Simulation summary

Al (space group Fm-3m), K migration by the vacancy mechanism, on Al's site, paired with a vacancy of Al | r2SCAN meta-GGA | μ(K) at the transition state: 0 μ_B | relaxation volume ΔV$_{rel}$ at the transition state: 22.1 Å³ | closest K-Al contact in the saddle-point configuration: 2.91 angstrom